Simulation summary

W at the Rh(111)/TaN(0001) coincidence interface with Ta-terminated WC-type TaN, one solute atom per 1.00 nm², matched at 16:13 surface cells, rotated by 13.9°, TaN strained by 1.5% and 1.5% by DFT (PBEsol) (remark: not checked against measurements; an idealized interface, with no sites tried inside the TaN) → E$_{seg}$,min (from a bulk Rh substitutional site, negative if bound) 0.17 eV
amorphous In-Zn mixed oxide with a molar In-to-Zn ratio of 1:1, O atom (bonded to 3 In and 1 Zn at 2.01 to 2.28 Å), defect-free, quenched sample 7 by DFT (r2SCAN) (remark: such values missed their lab check; a learned potential made the glass; the sign means little, as η is near 1) → electric quadrupole coupling constant C_Q of the O-17 nucleus 2.20 MHz, asymmetry parameter of the nuclear quadrupole interaction 0.91
rutile SnO2 (space group P42/mnm), Nb on Sn's site next to a vacancy of Sn, charge -2, spin 1/2, about C1 symmetry, nucleus: Sn with 6 O at 1.94 to 2.10 Å, 4.73 Å from the atom with the most spin by r2SCAN on HSE06 geometries → spin density integrated over the atom's Voronoi cell 0.000 electrons
wurtzite GaN, Ga-site Cd complexed with N-site As, charge 0, spin 1/2, about Cs symmetry, nucleus: As with 3 Ga at 2.27 to 2.28 Å and 1 Cd at 2.47 Å, part of the defect and with the most spin by hybrid DFT (HSE06) → arsenic-75 quadrupolar coupling constant C$_Q$ 231 MHz, nuclear quadrupole coupling asymmetry η 0.02, spin density integrated over the atom's Voronoi cell 0.489 electrons, integrated s spin density inside the atomic PAW sphere 0.007 electrons, PAW-sphere p spin population of the atom 0.287 electrons